DFT results

Mg3Se2S (Imm2) by DFT (PBE) => incompressibility 49 GPa
LiAgF2 (R-3m), uniaxial [1-100] strain of -3% by DFT (PBE) => lattice parameter a 2.984 Å, lattice parameter c 18.94 Å, ρ 5.106 g/cm³, avg. NN distance rNN 2.029 Å, d_min(F–first shell) 2.012 Å, maximum first-shell F–neighbour separation r_max 2.079 Å